ErAuCu4 (F-43m): theory against experiment

Lattice constant a. Calculations give 7.004 Å with DFT (PBEsol). Measurements give 7.079 Å (AuBe5 type, 298 K, annealed at 500 C, value read from a graph, X-ray powder diffraction).